Simulation summary

When Ni2Fe2Mn3 (Imm2) is calculated with DFT (PBEsol) (remark: doubtful), the longest distance from Ni to its first shell of neighbours is 2.508 Å.
We ran DFT (PBEsol) on CrNb2Ta2N5 (P-6m2) and found that its magnetic moment is 0.04 μB/atom.
We ran r2SCAN meta-GGA on SnMn2 (P-62m) (ferromagnetic configuration) and found that its density of states within about 0.2 eV of the Fermi level is 0.564 states/eV per atom, its spin polarisation near the Fermi level is -48.05 % and its largest spin moment on one atom is 3.443 μB.
When CoPt7 (Fm-3m) (+2% biaxial strain in the (001) plane) is calculated with SevenNet-0 (machine-learned potential), the energy relative to the unstrained cell is 4.450 meV/atom and the mean in-plane stress, positive in tension is 2.173 GPa.